Crystal	Space group	Method	net spin moment [μ_B/atom]
RhSbTe	P213	optB86b-vdW	0.00